Calculated properties

| Compound | Symmetry | System | Functional | Density of states at the Fermi level [states/eV per atom] |
|---|---|---|---|---|
| N₃NbTa₂ | P6̄2m, no. 189 | at 2 GPa | DFT (PBE) | 0.122 |